HISS run on H_i in amorphous In2O3 (remark: a learned potential made the glass; not checked against measurements; some of its traps are shallow in r2SCAN, and may ionise in a larger cell) finished: transition energy E(+1/-1), standard deviation over sites = 0.29 eV, standard deviation among sites of the charge-state transition level (+1/-1), after any energetically downhill hop in either charge state = 0.28 eV
r2SCAN run on low-density a-InGaZnO4 model with ρ = 5.53 g·cm⁻³, O atom (neighbours Ga at 1.87 Å (which has 5 O), In at 2.06 Å (5 O), In at 2.22 Å (5 O); 2.8 Å from the defect) at an O vacancy holding two H (charge 0; as two H on metals; the missing O was bonded to 1 In and 2 Ga; nearest metals Ga at 1.6 Å, In at 2.2 Å, Ga at 2.5 Å, Zn at 2.9 Å and Ga at 3.6 Å) (remark: such values missed their lab check; a learned potential made the glass) finished: ¹⁷O NMR quadrupolar coupling parameter C_Q = 4.12 MHz, η (EFG) = 0.57
HSE06 run on monoclinic hafnia in P21/c, no. 14, N_O-Al_Hf pair, in its lowest form at each charge (remark: the pair may not be bound; not checked against measurements) finished: relaxation volume at charge -2, Fermi level at the top of the valence band = -1.0 Å³, relaxation volume in charge state -2 with the Fermi level at the conduction band minimum = -1.2 Å³, gradient of formation energy against tensile biaxial strain, (001) plane, charge -2, p-type limit (E_F at VBM) = 48 meV/%, strain derivative of the defect formation energy under uniaxial tension along [100], charge state -2, Fermi level at the VBM = -78 meV/%
HSE06 run on monoclinic zirconium dioxide in P21/c, no. 14, Al_Zr, charge 0, spin 1/2, about C1 symmetry, nucleus: O with 3 Zr at 2.03 to 2.18 Å, 2.98 Å from the atom with the most spin (remark: a lower, rearranged state exists) finished: PAW-sphere p spin population of the atom = 0.017 electrons
transition-state theory on optB88-vdW//r2SCAN+rVV10 run on clean Ru(0001), bis(ethylcyclopentadienyl)ruthenium adsorbed on a full inhibitor layer of butanoic acid (bound by nPrCOOH → C4H7O2* + ½ H2; 6.3 per nm²), 1.57 nm² cell, gas at 10 Pa (remark: not checked against measurements; with estimated vibrations) finished: common logarithm of the fraction of sites occupied by the intact molecule at equilibrium at 250 °C, disregarding reactions = -8.1
r2SCAN+rVV10 on rev-vdW-DF2 geometries run on clean Mo(110), ordered monolayer of the alkyne C8H6 (R-C≡CH → RCC* + ½ H2, R = phenyl) (remark: not checked against measurements; a small difference, which magnifies errors) finished: reaction energy ΔE_r per molecule inserted into the monolayer (from 3.58 to 4.09 molecules/nm², negative if downhill) = -3.6 eV, reaction energy ΔE_r per molecule inserted into the monolayer (from 4.09 to 4.77 molecules/nm², negative if downhill) = -3.6 eV
PBE0-D3(BJ)/SMD//B3LYP-D4 run on Si(NH2)3(NHSiH3) + H2O2 reaction yielding SiH3(NH2) + Si(NH2)3(OOH) in water, undissociated molecules at 1 mol/L in pure water, no explicit solvent (remark: checked against only a few measurements) finished: ΔG_rxn at 25 °C = -21.9 kJ/mol
scalar-relativistic r2SCAN run on Lu + Pt system (two neutral atoms in free space), lowest electronic state found, relative to the separate atoms (remark: not checked against measurements) finished: E_int at R = 0.45 Å = 7341.1 eV, E_int at R = 0.5 Å = 5161.4 eV, E_int at R = 0.6 Å = 2610.0 eV, E_int at R = 0.7 Å = 1412.5 eV, E_int at R = 0.8 Å = 799.1 eV, E_int at R = 0.9 Å = 464.0 eV
LAK on r2SCAN geometries run on amorphous GaZnO_x (Ga/Zn = 1/2), Ga atom (bonded to 4 O; 3.27 Å from the defect) at interstitial H (charge -1; as H on metal; nearest metals Zn at 1.6 Å, Zn at 1.8 Å, Ga at 2.8 Å, Ga at 2.9 Å and Ga at 3.1 Å) (remark: such values missed their lab check; a learned potential made the glass; usually not the lowest form at this charge) finished: ⁷¹Ga NMR quadrupolar coupling parameter C_Q = 6.7 MHz
rev-vdW-DF2//r2SCAN+rVV10 run on non-crystalline Si3N4 with 4.3 surface NH2 and 4.3 surface NH per square nanometer, reaction C2F3O2* + H2O → CF3COOH + OH* at a full inhibitor layer of CF3COOH (bound by CF3COOH + NH2* → C2O2F3* + NH3; 3.4 per nm²), 1.16 nm² cell (remark: r2SCAN+rVV10 missed its lab check on layers' densities and losses; its edge-sharing tetrahedra may be unusually reactive; one patch of a glass that a learned potential made; the slab has a lower form) finished: reaction energy before product desorption, relative to the separated reactants = -0.77 eV, E(separated products) − E(separated reactants) = -0.06 eV, desorption energy of the gaseous by-product = 0.71 eV
ωB97M-V/SMD//B3LYP-D4 run on Si-N bond breaking by acid hydrolysis (H3O⁺ in water, Si3N4 cluster model Si(NH2)2F-NHSiH3), 1 further explicit water, etchant at 1 mol/L, an alternative to the lowest path found, associative path (remark: this method missed its lab check; with so few waters the separated reactants lie too high, so the etchant seems too reactive; ωB97M-V's Si-N barriers are far below those from measured etch rates) finished: maximum Gibbs energy rise from the reactants or any minimum to a later transition state at 25 °C = 82.4 kJ/mol
r2SCAN-D4//ωB97X-D3(BJ) run on gaseous Ge(vinyl)3, name: trivinylgermanium (remark: not checked against measurements) finished: vertical IE = 6.92 eV, IE_ad = 6.23 eV, vertical first electron affinity = 1.03 eV, EA_adiab = 1.55 eV, vertical detachment energy of the anion = 2.13 eV
r2SCAN run on Ti (titanium) in P63/mmc, no. 194, slip by 1/3[-12-10] on the (10-11) plane finished: length of the slip vector, b = 2.936 Å
r2SCAN molecular dynamics run on Si(100)-(2×1), with one H on each dimer atom, recoil ejection of Si from the surface, kick along the outward normal to the Si atom, which has 4 Si-Si bonds to the surface and lies 2.61 Å below the highest atom, 1.18 nm² cell at 0 K, one trajectory after a recoil of 12.36 eV finished: ΔPE at 55.06 fs = 7.95 eV, ΔPE at 67.73 fs = 9.11 eV, ΔPE at 83.13 fs = 9.96 eV, ΔPE at 105.13 fs = 10.51 eV, ΔPE at 140.33 fs = 11.13 eV
HSE06 on r2SCAN+rVV10 geometries run on ilmenite-type CaHfO3, stress-free (remark: not checked against measurements; the ilmenite-type cell's phonons weren't tested) finished: relative phase energy E − E(perovskite) = 96.7 meV per formula unit
r2SCAN+rVV10 run on Be/Ge co-substituted wurtzite GaN with cation-site fractions of 8.33% Be and 8.33% Ge, stress-free, one quasi-random Ga40Be4Ge4N48 cell, single domain finished: frozen-ion piezoelectric constant e33 = -0.84 C m⁻², e33, ionic part = 1.51 C m⁻², clamped-ion component C33 of the elastic tensor = 472 GPa
ωB97M-V//ωB97X-D3(BJ) run on gaseous Sn(iPr)⁻, triplet, anion of: isopropyltin (remark: the singlet is spin-contaminated, so the true gap is probably about twice this) finished: S–T gap E_singlet − E_triplet (without ZPVE) = 0.17 eV
r2SCAN+rVV10 run on clean W(110), tetrakis(tert-butoxo)hafnium adsorbed on a full inhibitor layer of butanethiol (bound by BuSH → C4H9* + S* + ½ H2; 2.7 per nm²), 1.48 nm² cell (remark: not checked against measurements; the inhibitors move aside, over an unknown barrier) finished: energy of molecular adsorption, with negative values meaning bound = -0.94 eV
r2SCAN+rVV10 run on wurtzite-structure Al0.75Sc0.25N with 18.8% cation-site occupancy by titanium and 6.25% charge-compensating metal-site vacancies, stress-free, one quasi-random Al24Sc12Ti9N48 cell (remark: this method missed its lab check) finished: in-plane optical dielectric constant (perpendicular to c) = 5.73, ε_∞,∥ = 6.14
HSE06 on r2SCAN+rVV10 geometries run on In-Ta co-doped Pbcn Hf0.5Zr0.5O2 (6.25 cat.% In, 6.25 cat.% Ta), stress-free, one quasi-random Hf14Zr14In2Ta2O64 cell (remark: not checked against measurements) finished: ΔE relative to the polar Pca2_1 phase = -2.8 meV per formula unit
a collision-limit estimate on PBE0-D3(BJ) with Lindemann falloff run on gas-phase reaction Al(Me-amd)Cl2 → AlCl2 + Me-amd, Me-amd: N,N'-dimethylacetamidinate (remark: not checked against measurements) finished: log₁₀ k_ub (s⁻¹), upper bound at T = 300 °C and p(N2) = 100 Pa = -25.6
r2SCAN+rVV10 run on BCl3 on clean Si0.5Ge0.5(100)-p(2×2) with buckled dimers, coverage 0.82 per nm², intact (remark: this method missed its lab check; one random arrangement of the alloy; at best metastable, as a reacted form is lower in r2SCAN+rVV10) finished: electronic adsorption energy ΔE_ads, exothermic negative = -0.43 eV
r2SCAN run on Si3Ge:P (host space group P-4m2, [P] = 3.8×10²⁰ cm⁻³, 3.12% of Ge sites), ordered alloy, periodic array of neutral dopants, at the undoped r2SCAN lattice, no spin-orbit coupling (remark: the same calculation in HSE06 missed its lab check) finished: optical effective mass of the undoped host in the rigid-band approximation at the same electron concentration = 0.432 m_e, bare plasma energy for the same number of electrons in the rigid bands of the undoped host = 1.10 eV
optB88-vdW//rev-vdW-DF2 run on Mo(CO)6 adsorbed on Si-terminated hexagonal MoSi2(10-11) (remark: the same calculation in rev-vdW-DF2 missed its lab check) finished: adsorbate binding energy (negative = attractive) = -0.55 eV, formation energy (reference phases: Mo(s), CH4(g), H2O(g), H2(g)) = 10.18 eV
rev-vdW-DF2 run on the reaction CO2* → CO* + O* on Rh(211) precovered with 15.0 O per nm², 1.07 nm² cell (remark: this method missed its lab check on clean surfaces' barriers; the surface itself rearranges; the barrier may be too high, as the path starts above the reactants' lowest state; the layer rearranges into a higher form than its reference, and a lower one may exist; the search may have missed a lower arrangement of the layer) finished: activation barrier relative to the adsorbed reactant = 2.50 eV
ωB97M-V/SMD//B3LYP-D4 run on Ge(OH)3–OGeH3 + H2O (aqueous Ge–O cleavage, GeO2 cluster model), 3 further explicit waters, in pure water, associative path (remark: this method missed its lab check) finished: electronic energy of the pre-reaction complex with respect to the separated reactants = -46.4 kJ/mol, TS1 electronic energy relative to the free reactants (Ge-O bond forms) = -27.2 kJ/mol, electronic energy of INT1 (adduct) relative to the isolated reactants = -28.2 kJ/mol, ΔE_elec of transition state TS2 (2-fold H transfer) vs. separated reactants = 6.2 kJ/mol, electronic energy of the second intermediate (adduct) relative to the isolated reactants = 0.0 kJ/mol, ΔE_el of the H-transfer transition state TS3 vs. separated reactants = 3.2 kJ/mol
collision theory for hard spheres 5 Å across run on the gas-phase reaction Si(CH3)3(OCH3) + Si(O)(OSiH3)3 → Si(CH3)3(OCH2) + Si(OH)(OSiH3)3, second reactant: a molecular model of a non-bridging oxygen, which is an Si-O radical; surface modeled: silica (remark: not checked against measurements; no saddle was found, and the real rate may be far lower) finished: base-10 logarithm of an upper limit to the limiting high-pressure rate constant k_∞ in cm³ molecule⁻¹ s⁻¹ at 100 °C = -9.6, base-10 logarithm of an upper limit to the limiting high-pressure rate constant k_∞ in cm³ molecule⁻¹ s⁻¹ at 200 °C = -9.5, base-10 logarithm of an upper limit to the limiting high-pressure rate constant k_∞ in cm³ molecule⁻¹ s⁻¹ at 300 °C = -9.5, base-10 logarithm of an upper limit to the limiting high-pressure rate constant k_∞ in cm³ molecule⁻¹ s⁻¹ at 400 °C = -9.4
r2SCAN+rVV10 run on amorphous SiO2 surface at a coverage of 4.1 Si-CH3 groups per nm², C atom (in C4F5; bonded to 2 F and C, and to C of the surface) of reacted hexafluorobutadiene (split into C5H3F5 (with CH3 from the slab, with no bond to the surface) and F (on Si)), coverage 0.69 per nm² (remark: one small patch, and a learned potential made the glass; other products may be lower) finished: minimum bond distance r_min(C–F) = 1.37 Å, maximum C–F bond length = 1.38 Å, interatomic distance between bonded C atoms = 1.49 Å, C–C bond length to the surface = 1.50 Å, height above the topmost non-hydrogen atom of the adsorbate-free surface = 1.8 Å
HSE06 run on Mg/Mo co-substituted wurtzite GaN with cation-site fractions of 6.25% Mg and 2.08% Mo, stress-free, one quasi-random Ga44Mg3MoN48 cell (remark: the same calculation in r2SCAN+rVV10 missed its lab check) finished: in-plane optical dielectric constant (perpendicular to c) = 5.20, ε_∞,∥ = 5.37
RPBE//r2SCAN+rVV10 run on bare Cu(110) following oxygen adsorption, 11.2 × 10¹⁴ cm⁻² O added, removal of one surface atom as Cu(g), 0.72 nm² cell (remark: not checked against measurements; a rebuilt layer, which a real surface needn't reach; an upper bound; r2SCAN+rVV10's magnetism here may be an artefact) finished: lowest-energy removal cost among the sites examined, any ligands taken off the surface = 3.48 eV
ωB97M-V//ωB97X-D3(BJ) run on reaction GeF2I2⁺(g) → GeFI2⁺(g) + F(g) (remark: not checked against measurements) finished: dissociation energy at 0 K = 2.95 eV
CCSD(T)//ωB97X-D3(BJ) run on reaction SiHFBr(g) → SiHBr(g) + F(g) (remark: not checked against measurements) finished: dissociation energy at 0 K = 5.06 eV